- In₂Ga₂P₃As (Pm): r²SCAN cell length a 7.008 Å, b-axis lattice constant 4.049 Å, c lattice constant 7.050 Å, crystal density 4.723 g cm⁻³, average nearest-neighbor distance ⟨d_NN⟩ 2.435 Å, ∠(a, c) of the conventional cell 109.3 deg
- Sn₂Pb₃Se₃Te₂ (R3̄m): r²SCAN cell volume per atom 31 A^3/atom
- Y₆N₅F (C2/m), -2% equibiaxial strain in (001): GGA-PBEsol density of states N(E) averaged over approximately E_F ± 0.4 eV 0.196 states/eV per atom, elastic strain energy 12.17 meV atom⁻¹, mean in-plane normal stress in the tension-positive convention -6.851 GPa
- Ca₆SO₂Br₆ (P3̄1m): rVV10 formation enthalpy -2.4 eV atom⁻¹
- CdMnSi (P4/nmm): r²SCAN formation enthalpy 0.0 eV atom⁻¹
- Ta₂Cr (I4/mmm): SevenNet-0 (machine-learned potential) (remark: doubtful: it relaxed to a cell whose proportions differ from the given one's by over 8%) formation enthalpy 0.0 eV atom⁻¹
- TiSnPtS₆ (R3), -1% equibiaxial strain in (0001): TASK (remark: doubtful) electron effective mass m* 1.39 m0
- W₂Ir₃Co₃ (P6̄m2): PET-OMat-S (machine-learned potential) softest optical mode frequency at q = 0 (negative if unstable) 100.6 cm⁻¹
- UAuAs₂ (P4/nmm): r²SCAN density of states N(E) averaged over approximately E_F ± 0.2 eV 0.706 states/eV per atom, spin polarization around the Fermi energy 77.96 %, largest single-site spin moment (m_max) 2.276 Bohr magnetons
- HF (hydrogen fluoride) (Fm3̄m), at p = 1.5 GPa: r2SCAN+rVV10 cell volume per atom 5 A^3/atom
- pseudocubic Si₃P₄ (P4̄3m): HSE06+D3(BJ) theoretical band gap 1.1 eV
- Ca₃Zn₂Ga (P3̄m1), +1% equibiaxial strain in (101̄0): WC density of states N(E) averaged over approximately E_F ± 0.4 eV 0.570 states/eV per atom
- Ta₂MoAl₇Co (Cm): r2SCAN+rVV10 density of states N(E) averaged over approximately E_F ± 0.4 eV 0.382 states/eV per atom
- Ti₃Mo₂ (R3̄m): RPA@r2SCAN formation enthalpy -0.1 eV atom⁻¹
- Mn5Fe2Co3 (P4/mmm), -1% biaxial strain in the (100) plane: SevenNet-l3i5 (machine-learned potential) cell volume per atom 11 A^3/atom
- LiIrGe₂O₆ (R3): HSE bulk modulus K 194 GPa